Calculated properties

GGA-PBE predicts that TiNiGeSi (Pmn2<sub>1</sub>, orthorhombic) has an energy of formation of -0.4 eV/atom.

PBE+D3(BJ) predicts that the (11-20) surface of CuPt-ordered InAlP2 (R3m) (6.0 Å film) has an ionization energy of 5.5 eV.

GGA-PBE gives NaMgAs (P4/nmm, tetragonal) a calculated band gap of 1.0 eV.

GGA-PBE predicts that Ru<sub>2</sub>CoNi (110) (Pmmm, orthorhombic) (slab thickness = 8.4 Å) has a calculated band gap of 0.0 eV.

GGA-PBE gives ordered PbS<sub>0.5</sub>Se<sub>0.5</sub> (100) (Pmn2<sub>1</sub>, orthorhombic) (slab thickness = 8.6 Å) an electron affinity of 3.4 eV.

GGA-PBE gives ordered AlP<sub>0.5</sub>As<sub>0.5</sub> (11-20) (R-3m, rhombohedral) (slab thickness = 12.7 Å) a work function of 4.7 eV.

PBE+D3(BJ) gives a neutral boron-site vacancy (V<sub>B</sub>) in LiB<sub>2</sub>C<sub>4</sub> (Cmmm, orthorhombic) (cell size N<sub>atoms</sub> = 28) a density of states within about 0.4 eV of the Fermi level of 0.117 states/eV per atom.

r²SCAN predicts that tin incorporated on the hafnium sublattice (Sn<sub>Hf</sub>) in rock-salt hafnium nitride (Fm-3m, cubic) (substituted fraction x = 1/27) has a lattice constant a of 4.535 Å, a mean distance from the doped site to its 6 nearest neighbours of 2.249 Å and a change in volume per atom of 0.656 %.

GGA-PBE gives ordered AlP<sub>0.6</sub>As<sub>0.4</sub> (R3m, rhombohedral) a calculated band gap of 1.4 eV.

GGA-PBEsol predicts that calcium incorporated on the strontium sublattice (Ca<sub>Sr</sub>) (12-fold site) in Ruddlesden–Popper Sr<sub>3</sub>Ti<sub>2</sub>O<sub>7</sub> (I4/mmm, tetragonal) (substituted fraction x = 1/12) has a lattice constant a of 3.881 Å, a lattice constant c of 20.20 Å, a mean distance from the doped site to its 12 nearest neighbours of 2.726 Å and a change in volume per atom of -0.427 %.

SCAN gives ordered TiSe<sub>0.5</sub>S<sub>0.5</sub> (Imm2, orthorhombic) a density of states within about 0.4 eV of the Fermi level of 0.289 states/eV per atom.

PET-OMAD-S (machine-learned potential) gives cadmium incorporated on the gallium sublattice (Cd<sub>Ga</sub>) in ordered Ga<sub>0.25</sub>In<sub>0.75</sub>N (P-43m, cubic) (substituted fraction x = 1/4) a substitution energy of 2.8 eV.